Simulation summary

## AgSbO2(OH)2 (space group P2_1/c)
r2SCAN+rVV10 results
shear modulus: 43 GPa
Young's modulus: 112 GPa

## ScV2O6 (space group Cm)
r2SCAN+U results
shear modulus: 33 GPa
Young's modulus: 80 GPa

## Gd3In5O12 (space group R-3)
DFT (r2SCAN) results
shear modulus: 55 GPa
Young's modulus: 147 GPa

## TlBaF5 (space group C2/c)
r2SCAN+rVV10 results
shear modulus: 30 GPa
Young's modulus: 80 GPa

## MgGeAs2 (space group I-42d)
r2SCAN+rVV10 results
shear modulus: 29 GPa
Young's modulus: 75 GPa

## BaB6 (space group Pm-3m)
DFT (r2SCAN) results
shear modulus: 139 GPa
Young's modulus: 319 GPa
experiment: Young's modulus 385 GPa (298 K)

## Ba2Sn2Te (space group I4/mmm)
DFT (r2SCAN) results
shear modulus: 14 GPa
Young's modulus: 36 GPa

## Hg2ZnSe2I2 (space group C2)
DFT (r2SCAN) results
shear modulus: 8 GPa
Young's modulus: 22 GPa

## Zn3Fe2Al4Te12 (space group I-42m)
r2SCAN+rVV10 results
shear modulus: 20 GPa
Young's modulus: 50 GPa

## olivine-type LiCoAsO4
r2SCAN+U results
shear modulus: 48 GPa
Young's modulus: 123 GPa

## Mn2SiC (space group R-3m)
DFT (r2SCAN) results
shear modulus: 109 GPa
Young's modulus: 274 GPa

## CuMg2InSe4 (space group Cm)
r2SCAN+rVV10 results
shear modulus: 18 GPa
Young's modulus: 49 GPa